| formula | symmetry | method | remark | result |
|---|---|---|---|---|
| Rh2VSn | I4/mmm | B3LYP | in its own antiferromagnetic order | net magnetic moment μ 0.00 μB/atom |
| Heusler Cu2MnIn | - | optB86b-vdW | - | formation enthalpy 0.08 eV atom⁻¹ |